DFT results

Calculations on Nb₃Ru₅B₂ in P4/mbm (r2SCAN structure) with PBEsol + Boltzmann transport with a constant mean free path (remark: the same calculation in r2SCAN missed its lab check; so anisotropic that a polycrystal's value can lie far from the mean) yield a single-band carrier concentration at 295 K from the absolute value of the mean RH of 0.251 ×10²² cm⁻³.
With r²SCAN with spin–orbit coupling + Boltzmann transport with a constant mean free path, we obtain for simple cubic antimony (r2SCAN structure) (remark: the same calculation in r2SCAN missed its lab check; without dispersion, so weakly bound layers or chains may lie too far apart; the lattice has imaginary phonons at 295 K in one or more functionals) a single-band carrier concentration at 295 K from the absolute value of the mean RH of 40.9 ×10²² cm⁻³ and a Hall mobility per nm of mean free path at 295 K of 0.205 cm² V⁻¹ s⁻¹.
Calculations on MgIr₃Si₇ in R3̄c (r2SCAN structure) with LAK + Boltzmann transport with a constant mean free path (remark: the same calculation in r2SCAN missed its lab check) yield a single-band carrier concentration at 295 K from the absolute value of the mean RH of 0.827 ×10²² cm⁻³ and a Hall mobility per nm of mean free path at 295 K of 2.82 cm² V⁻¹ s⁻¹.
Calculations on BaRu₂P₂ in I4/mmm (r2SCAN structure) with PBEsol + Boltzmann transport with a constant mean free path (remark: the same calculation in r2SCAN missed its lab check) yield a single-band carrier concentration at 295 K from the absolute value of the mean RH of 2.96 ×10²² cm⁻³ and a Hall mobility per nm of mean free path at 295 K of 0.899 cm² V⁻¹ s⁻¹.
With HSE06 + Boltzmann transport with a constant mean free path, we obtain for YNiGa₂ in Cmcm (r2SCAN structure, axes a < c < b) (remark: the same calculation in r2SCAN missed its lab check; so anisotropic that a polycrystal's value can lie far from the mean) a single-band carrier concentration at 295 K from the absolute value of the mean RH of 2.09 ×10²² cm⁻³ and a Hall mobility per nm of mean free path at 295 K of 1.73 cm² V⁻¹ s⁻¹.
Calculations on Ba₅Al₅Pb in P6̄m2 (r2SCAN structure) with PBEsol + Boltzmann transport with a constant mean free path (remark: the same calculation in r2SCAN missed its lab check) yield a single-band carrier concentration at 295 K from the absolute value of the mean RH of 0.535 ×10²² cm⁻³ and a Hall mobility per nm of mean free path at 295 K of 2.82 cm² V⁻¹ s⁻¹.
Calculations on LuNiPb in P6̄2m (r2SCAN structure) with r²SCAN with spin–orbit coupling + Boltzmann transport with a constant mean free path (remark: the same calculation in r2SCAN missed its lab check; so anisotropic that a polycrystal's value can lie far from the mean) yield a single-band carrier concentration at 295 K from the absolute value of the mean RH of 0.596 ×10²² cm⁻³ and a Hall mobility per nm of mean free path at 295 K of 4.23 cm² V⁻¹ s⁻¹.
Calculations on YZnGa in P6₃/mmc (r2SCAN structure) with r²SCAN + Boltzmann transport with a constant mean free path (remark: this method missed its lab check; the bands' parts of the mean Hall coefficient nearly cancel, so unequal scattering could change even its sign) yield a single-band carrier concentration at 295 K from the absolute value of the mean RH of 16.6 ×10²² cm⁻³ and a Hall mobility per nm of mean free path at 295 K of 0.187 cm² V⁻¹ s⁻¹.